[r²SCAN] WNi3 [Pmmn]: interband ε2 averaged over 800–2500 nm = 32
[r²SCAN] ZrZn₂Ga₃ [Cmmm, No. 65]: interband ε2 averaged over 800–2500 nm = 33
[r²SCAN] Zr₂Cu₂Sn [Cmmm, No. 65]: interband ε2 averaged over 800–2500 nm = 30
[r²SCAN] HfZr₂Ru₃ [P4/mmm, No. 123]: interband ε2 averaged over 800–2500 nm = 29
[r²SCAN] MgRh₂As [P4/mmm, No. 123]: interband ε2 averaged over 800–2500 nm = 24
[r²SCAN] Pd₂PtZn [P4/mmm, No. 123]: interband ε2 averaged over 800–2500 nm = 40
[r²SCAN] Zr₃Cu₄P₂ [P6̄2m, No. 189]: interband ε2 averaged over 800–2500 nm = 24
[r²SCAN] HfWSi [Pnma, No. 62]: interband ε2 averaged over 800–2500 nm = 35